{"compound": "cubic InPtSn", "space_group": "F4̄3m, cubic", "system": "interstitial H", "method": "r2SCAN", "binding energy of an extra hydrogen atom to the host lattice [eV]": -0.80, "ΔV_rel(H_i) [Å³]": 4.5, "Δμ_tot of the cell upon incorporation of a single H atom [μB]": 0.00}
{"compound": "hexagonal AlInO₃", "space_group": "P6₃/mmc, hexagonal", "method": "HISS", "calculated E_g (HISS) [eV]": 5.15, "calculated smallest vertical gap relative to the band gap E_g, both from HISS [eV]": 0.34}
{"compound": "rhombohedral KTe₃W₃(101̄1) surface", "space_group": "R3̄, rhombohedral", "method": "r2SCAN", "remark": "on (10−11), with the saddle 0.11 eV below the gas", "r2SCAN E_act for surface dissociation of H₂ (gas-phase initial state) [eV]": 0}
{"compound": "monoclinic H₃KSSi", "space_group": "C2/m, monoclinic", "method": "HSE06", "calculated E_g [eV]": 4.76}
{"compound": "monoclinic O₁₁Ta₂Te₂", "space_group": "C2/c, monoclinic", "method": "r2SCANh", "calculated minimum vertical gap between the valence and conduction bands [eV]": 2.94, "theoretical density [g/cm3]": 7.54, "decomposition energy ΔE_d (compound minus competing phases) [meV per atom]": 4}
{"compound": "hexagonal Nb₂Ni₃Si", "space_group": "P6₃/mmc, hexagonal", "method": "r2SCAN", "theoretical density [g/cm3]": 8.35, "decomposition energy ΔE_d (compound minus competing phases) [meV per atom]": 9, "cohesive energy per atom [eV/atom]": 5.75, "N(E_F) [per eV per atom]": 0.59}
{"compound": "triclinic Mn₄O₉Sb₂", "space_group": "P1̄, triclinic", "method": "r2SCAN+U", "K_0 [GPa]": 148}
{"compound": "Fe7PtZr8F48", "space_group": "C2/m", "method": "r2SCAN+U", "theoretical density [g/cm3]": 3.61}